compound, space group, functional, result
Sr2AgZn intermetallic, P2_1/m, r²SCAN, maximum ρλ over the transport axes 31.1 ×10⁻¹⁶ Ω m²
Y6Ru5Cu intermetallic, Cmmm, r²SCAN, maximum ρλ over the transport axes 15.5 ×10⁻¹⁶ Ω m²
Mg2AgIn8 intermetallic, P4/mmm, r²SCAN, maximum ρλ over the transport axes 10.9 ×10⁻¹⁶ Ω m²
LaYIr2Ga2 intermetallic, P-3m1, r²SCAN, maximum ρλ over the transport axes 20.9 ×10⁻¹⁶ Ω m²
Sr2Pd5In4 intermetallic, Fmmm, r²SCAN, maximum ρλ over the transport axes 32.6 ×10⁻¹⁶ Ω m²
TiMnCu4Zn2 intermetallic, P4/mmm, r²SCAN, maximum ρλ over the transport axes 25.8 ×10⁻¹⁶ Ω m²
Ho5Rh3, P63/mcm, r²SCAN, maximum ρλ over the transport axes 32.4 ×10⁻¹⁶ Ω m²; spin polarization P of the electric current -3 %
YPd4Ga2Al, R-3m, r²SCAN, maximum ρλ over the transport axes 17.7 ×10⁻¹⁶ Ω m²
Ni2PdSi4 (nickel palladium silicide), R-3m, r²SCAN, maximum ρλ over the transport axes 44.7 ×10⁻¹⁶ Ω m²
Ba2CaLaSe4 (barium calcium lanthanum selenide), P2/m, r²SCAN+rVV10, maximum ρλ over the transport axes 38.7 ×10⁻¹⁶ Ω m²
La3Rh2Pd2Ge4, Immm, r²SCAN, maximum ρλ over the transport axes 32.7 ×10⁻¹⁶ Ω m²
Ba2RhBiN (barium rhodium bismuth nitride), P4/mmm, r²SCAN+rVV10, maximum ρλ over the transport axes 78.6 ×10⁻¹⁶ Ω m²
Ca4Au3Ge (calcium gold germanide), I4/mmm, r²SCAN, maximum ρλ over the transport axes 44.0 ×10⁻¹⁶ Ω m²
Y5Bi3 intermetallic, P6_3/mcm, r²SCAN+rVV10, maximum ρλ over the transport axes 39.9 ×10⁻¹⁶ Ω m²; spin polarization P of the electric current 30 %
Y5Pd2Ga4 intermetallic, Pbam, r²SCAN, maximum ρλ over the transport axes 50.2 ×10⁻¹⁶ Ω m²
RbGdAgTe3 (rubidium gadolinium silver telluride), Cmcm, r²SCAN+rVV10, maximum ρλ over the transport axes 245 ×10⁻¹⁶ Ω m²; spin polarization P of the electric current 23 %